Calculated properties

Compound & Space group & System & Method & Remark & Result \\
\hline
clean Co(0001) single-crystal surface & - & ordered monolayer of the carboxylic acid C8H8O2 (R-COOH → RCOO* + ½ H2, R = benzyl), 4.76 molecules per nm², 2 per cell & optB88-vdW on rev-vdW-DF2 geometries & this kind of calculation missed its lab check; such changes were mostly too negative; noisy by about 0.05 eV & work function shift ΔΦ on coating -1.29 eV \\
substitutional nitrogen (N_O) near the interface in an amorphous SiO$_2$-on-InGaZnO$_4$ stack, both layers amorphous & - & 0.3 Å into the amorphous SiO2 from interface 1, at a site bonded to 1 In + 1 Si + 1 Zn & TASK & one site in one model; includes a wider rearrangement of the stack; not converged with the cell's size; the same calculation in HSE06 missed its lab check & +1/-1 trap level above the valence band edge of amorphous InGaZnO$_4$ 0.96 eV \\
hexagonal lanthana & - & $\mathrm{Co_{La}}$, charge 0, spin 2, about Cs symmetry, nucleus: La with 7 O at 2.36 to 2.73 Å, 3.9 Å from the atom with the most spin, mean of 2 alike & DD-PBE0 on HSE06 geometries & hardly checked against measurements for such a metal; the isotropic part lacks core polarization & A$_{iso}$(¹³⁹La) 3.63 MHz; b(¹³⁹La) (A∥ = a$_{iso}$ + 2b) 0.81 MHz \\
reaction HI* → H* + I* on Mo(110) precovered with 2.3 acac per nm² & - & 1.75 nm² cell, acac: acetylacetonate & r2SCAN+rVV10//rev-vdW-DF2 & not checked against measurements; the layer rearranges into a higher form than its reference, and a lower one may exist; the layer has a lower arrangement that the search missed & reaction energy with each species adsorbed separately -3.04 eV \\
N replacing O, plus added H, near the interface of an amorphous Al$_2$O$_3$ layer on amorphous In$_3$GaZn$_2$O$_8$ & - & 0.1 Å into the amorphous In3GaZn2O8 from interface 1 & TASK & one site in one model; one charge is only metastable; the glass itself may hold the carrier; the same calculation in HSE06 missed its lab check & +1/0 trap level above the valence band edge of amorphous In$_3$GaZn$_2$O$_8$ -0.47 eV \\
shorted FeCAP made of (001)-oriented Pca21 HfO$_2$ and Mo(110) electrodes & - & 8 cation planes thick, bcc Mo strained to fit the film, abrupt single-domain model, polarization counted from cubic fluorite, with 1/2 H added for each outermost cation at its top interface, polarized toward the top interface & PBEsol on r2SCAN+rVV10 geometries & the same calculation in HSE06 missed its lab check & electron barrier height for polarization directed away from the interface 1.65 eV; electron Schottky barrier height with polarization pointing toward the interface 1.97 eV; hole barrier height for polarization directed away from the interface 2.74 eV; φ$_{Bp}$ at the interface where P points from the film into the electrode 2.43 eV \\
In-Ga-Zn oxide (amorphous, 3:1:1 metal atomic ratio) & - & O atom (bonded to 1 In and 1 Ga; 2.86 Å from the defect) at an O vacancy (charge +2; the missing O was bonded to 4 In; nearest metals In at 2.2 Å, In at 2.5 Å, In at 2.6 Å, In at 2.7 Å and In at 3.1 Å) & DFT-r2SCAN & not checked against measurements; a learned potential made the glass; without the cell's charged background, about 0.2 eV higher per unit of positive charge; with the core hole its sign may differ & initial-state chemical shift of the O 1s binding energy from its mean in the defect-free film -0.50 eV; O 1s binding energy shift without final-state effects, relative to the same atom in the absence of the defect 0.27 eV \\
low-cristobalite SiO$_2$(101) carrying 4.9 single silanol (≡Si–OH) sites per nm² & - & etch step (*NH)SiF3 + HCl(g) → *NH2 + SiClF3(g) (HCl breaking the last Si-N back bond), 1.63 nm² cell & HSE06-D3(BJ)//r2SCAN+rVV10 with a ωB97M-V cluster correction & r2SCAN+rVV10 missed its lab check on barriers; a higher saddle may lie on the way; the reference surface relaxed to a lower form; the saddle covers only a later part of the step & activation barrier relative to the adsorbed reactants 0.24 eV; ΔE‡ measured from the separated reactants -0.16 eV; ΔE$_{overall}$ (maximum of later-state minus earlier-state energy, incl. desorption) 0.46 eV \\
In-Ga-Zn oxide (amorphous, 2:1:3 metal atomic ratio) & - & In atom (bonded to 5 O; to 4 O without the defect; 2.11 Å from the defect) at an O vacancy (charge +2; the missing O was bonded to 3 In and 1 Zn; nearest metals In at 2.1 Å, In at 2.4 Å, In at 2.7 Å, Zn at 2.8 Å and Zn at 3.4 Å) & HSE06 on r2SCAN geometries & such values missed their lab check, which had only other elements; a learned potential made the glass; includes a lasting rearrangement of the glass & ¹¹⁵In nuclear quadrupole coupling constant (C_Q) -338 MHz \\
GaP (F-43m) with 6.25% of the Ga atoms replaced by Zn (1.5×10²¹ cm⁻³) & - & periodic array of neutral dopants, at the undoped r2SCAN lattice, no spin-orbit coupling & LAK on r2SCAN geometries & not checked against measurements & E$_V$ − E$_F$ (undoped host with the same number of holes in jellium) 0.321 eV \\
a-InGaZnO$_4$ surface at a coverage of 6.9 OH/nm² & - & band of the Si-H stretch of SiH2 bonded to two O (the higher in wavenumber of 2 such; one mode per cell) at the reacting site after the step O-H* + O-SiH3* → (O)2SiH2* + H2 (earlier: SiH3(NiPr2) binds at O-H and loses NiPr2 as HNiPr2), 1.2 nm² cell & r2SCAN+rVV10 & such values missed their lab check in r2SCAN+rVV10; one small patch, and a learned potential made the glass; the product may have lower forms & vibrational frequency in the harmonic approximation 2212 1/cm; anharmonic wavenumber estimated from a Morse potential 2134 1/cm; harmonic frequency ω of the deuterated analog (D for H) 1591 1/cm \\
gaseous PH2(NH2) & - & name: aminophosphine & G0W0@ωB97X-D3(BJ)//ωB97X-D3(BJ) & not checked against measurements & vertical ionization energy from occupied level 6 (counted from the HOMO, degenerate levels as one) 20.4 eV; vertical ionization energy from occupied level 7 (counted from the HOMO, degenerate levels as one) 27.6 eV \\
In-Ga-Zn oxide (amorphous, 4:1:1 metal atomic ratio) & - & In atom (with a share of the trapped electrons; neighbours O at 2.06, 2.18 and 2.20 Å; nearest metal In at 2.79 Å; 2.01 Å from the defect) at an O vacancy (charge 0; the missing O was bonded to 4 In; nearest metals In at 2.0 Å, In at 2.1 Å, In at 2.5 Å, In at 2.7 Å and Ga at 3.4 Å) & DFT-r2SCAN & a learned potential made the glass & defect-induced increase in the s-electron population of the atom's sphere 0.17 \\
COOH(ads) on Ru(0001) at a preadsorbed TMM coverage of 2.9 nm⁻² & - & 1.02 nm² cell, tmm: trimethylenemethane & rev-vdW-DF2 & - & net adsorbate charge (Bader partitioning of the electron density) -0.55 e; change in work function due to adsorption -0.11 eV; maximum harmonic vibrational wavenumber of the adsorbate 3474 1/cm \\
rutile germania & P4$_2$/mnm & $\mathrm{Sb_{Ge}}$-$\mathrm{Si_{Ge}}$ complex, charge +1, C2v symmetry, atom: the defect's Si, with 6 O as neighbours & RPBE at r2SCAN's lattice & - & Einstein frequency along the stiffest axis (all other atoms fixed) 594 1/cm \\
amorphous In-Zn oxide (In:Zn = 1:2) & - & O atom (bonded to 3 In and 1 Zn; to 2 In and 2 Zn without the defect; 1.91 Å from the defect) at an O vacancy holding one H (charge +1; as H on metal; the missing O was bonded to 1 In and 3 Zn; nearest metals Zn at 1.7 Å, In at 1.9 Å, Zn at 2.2 Å, Zn at 2.7 Å and In at 3.3 Å) & HSE06 on r2SCAN geometries & such values missed their lab check; a learned potential made the glass & electric quadrupole coupling constant C_Q of the O-17 nucleus 2.85 MHz \\